First-principles data

crystal; system; functional; remark; result
bare Ru(0001); "reaction Ru(EtCp)(dmpd) → C14H19Ru* + H* (by C-H scission; Ru(EtCp)(dmpd) = (2,4-dimethylpentadienyl)(ethylcyclopentadienyl)ruthenium) at a full inhibitor layer of (dimethylamino)trimethylsilane (bound by SiMe3(NMe2) → SiC5H14N* + ½ H2; 1.9 per nm²), less one molecule per cell,, 1.57 nm² cell"; optB88-vdW//r²SCAN+rVV10; not checked against measurements; reaction energy to the adsorbed products, relative to the separated reactants -1.97 eV
reaction MoF* → Mo* + F* on Mo(110) precovered with 10.7 F per nm²; 1.12 nm² surface supercell; r²SCAN+rVV10//rev-vdW-DF2; "this method puts whole depositions too far uphill; the layer rearranges into a higher form than its reference, and a lower one may exist; the layer has a lower arrangement that the search missed"; ΔE of reaction with adsorbates at infinite separation 0.22 eV